FeLaO₃ (Pnma) (+1.5% (010) biaxial strain) was studied in DFT-PBEsol (remark: doubtful), where its E_strain equals 4.880 meV per atom.
AgRbO (I4/mmm) (at the lattice parameters of CsAgO) was studied in DFT-PBEsol, where its conduction-band effective mass equals 0.54 m_e.